Computed values

Crystal  Symmetry  Theory  λe-ph
half-Heusler MgAuSn  F-43m  linear response in r²SCAN  0.31
SrAu₄Cd₂  I4/mmm, no. 139  linear response in PBEsol  0.30